Simulation summary

NH on clean Rh(111), non-dissociative adsorption, θ = 1.01 nm⁻²
functional: vdW-DF2
shortest N_ads–Rh_surf bond distance: 2.01 Å